Calculations on UPt$_{5}$Al$_{2}$ (space group #139) with LDA yield a net spin moment of 0.3 μB/atom.